- Os2As2TeSe (P21), (010) surface: r2SCAN+rVV10 (remark: may be polar) surface energy 1.55 J/m^2
- BeAc<sub>3</sub>N<sub>3</sub> (P4/mmm, No. 123), (103)-oriented surface: r²SCAN (remark: perhaps lowered by a distortion) surface energy 0.83 J/m^2